Ba8GeN2 (C2/m) | r2SCAN+rVV10 | electron population outside the atomic regions per formula unit: 0.48